Computed values

formula & symmetry & method & field gradient Vzz (Ir) [×10²¹ V/m²] & field gradient's asymmetry (Ir) \\
\hline
AuIr$_2$Zr$_2$ & P4/mbm, tetragonal & r²SCAN & 13.4 & 0.24 \\